compound & symmetry & case & functional & remark & specific surface energy [J/m²] \\
\hline
Tl₂NiAs₄Se₈ & P-1 & (010) face, spin polarization neglected & r2SCAN+rVV10 & perhaps lowered by a distortion & 0.3 \\
Ta₃Ge & P4₂/n & (120) face & DFT-r2SCAN & - & 2.5 \\
Ga2Al3 & R-3m & (10-14) surface & DFT-r2SCAN & - & 0.7 \\
BaAg₈ & Cmmm & (130) face & DFT-r2SCAN & - & 0.7 \\
Sb₂Se₂S & P6₃mc & (10-13) face & r2SCAN+rVV10 & - & 0.4 \\
Rb₂TeS₂ & Cmc2₁ & (110) face & r2SCAN+rVV10 & - & 0.3 \\
GdMnCoCu₃ & Amm2 & (001) face & DFT-r2SCAN & - & 1.5 \\
SrRu2O6 & P-31m & (11-22) surface & DFT-r2SCAN & - & 0.9 \\
germanium monoarsenide & Pnnm & (100) face & DFT-r2SCAN & - & 0.2 \\
Cd₂InAsS₂ & Cmc2₁ & (100) face & DFT-r2SCAN & - & 0.4 \\
Ca3YO4 & C2/m & (001) surface & DFT-r2SCAN & - & 0.6 \\
Ta₂VN₅ & Cmcm & (023) face & DFT-r2SCAN & - & 1.0 \\
Sm₆MoO₁₂ & R-3 & (21-31) face & DFT-r2SCAN & - & 0.8 \\
KAuH₃ & P4/mbm & (201) face & r2SCAN+rVV10 & - & 0.4 \\
Pt8Si3B & Cm & (10-2) surface & DFT-r2SCAN & - & 1.5 \\
stannite-type CZSiS & - & (105) face & DFT-r2SCAN & - & 0.6 \\
nitrogen(III) fluoride & R3c & (01-18) face & r2SCAN+rVV10 & - & 0.1 \\
Ta₂CuZn₃ & P6₃/mmc & (21-30) face & DFT-r2SCAN & - & 2.2 \\
Ca2CrRe2O12 & Pba2 & (010) surface, no spin & DFT-r2SCAN & - & 0.3 \\
epsilon1-tricopper germanide & - & (201) face & DFT-r2SCAN & - & 1.1 \\
CuMn₃N₄ & I4/mmm & (001) face & DFT-r2SCAN & - & 0.8 \\
PbBi₆O₁₂ & P-1 & (120) face & DFT-r2SCAN & perhaps lowered by a distortion & 0.4 \\
spinel magnesium scandium sulfide & - & (100) face & DFT-r2SCAN & may be polar & 0.9 \\
Bi₂CuI₇ & P1 & (001) face & r2SCAN+rVV10 & perhaps lowered by a distortion & 0.2 \\